| Formula | Symmetry | System | Functional | Remark | Result | observed |
|---|---|---|---|---|---|---|
| hafnium titanium bromide HfTiBr6 | P-31m | (11-20) plane strained biaxially by +4.5%, remaining dimensions unchanged | rev-vdW-DF2 | doubtful: the k-mesh, or the interpolation on it, may be too coarse | net magnetic moment μ 0.1 μB per atom | - |
| tantalum cobalt germanide TaCoGe2 | P4/nmm | - | PBEsol | - | wavenumber of the lowest-lying optical phonon at the Brillouin zone centre (negative if imaginary) 82.48 cm^-1 | - |
| Pb3GeTeSSe2 | C2/m | - | MACE-MPA-0 (machine-learned potential) | - | wavenumber of the lowest-lying optical phonon at the Brillouin zone centre (negative if imaginary) -115.2 cm^-1 | - |
| white tin (elemental tin) | - | +1.2% uniaxial strain parallel to [001] | r2SCAN | - | cell parameter a 5.844 Å; lattice parameter c 3.254 Å; theoretical density 7.096 g cm⁻³; average distance from each atom to its closest neighbor 3.033 Å; distance from tin to the closest atom in its first coordination shell 3.033 Å; longest Sn bond length in the first coordination shell 3.254 Å | unstrained Sn (tetragonal, I41/amd): a = 5.82, c = 3.18 Å (293 K); unstrained Sn (white, I41/amd): density = 7298 kg/m³, or 7.298 g/cm³ (293 K) |